DFT results

Calculations on Ru₄Al₅Ge [Cmmm] with PET-OMat-S (machine-learned potential) yield a formation energy of -0.6 eV/atom.